Simulation summary

We ran r²SCAN with semicore states on an In atom (bonded to 5 O at 2.03 to 2.54 Å) in amorphous InGaZnO4 (defect-free, quenched sample 5) (remark: such values missed their lab check, which had only other elements; a learned potential made the glass) and found that its ¹¹⁵In quadrupolar coupling constant C_Q is 199 MHz.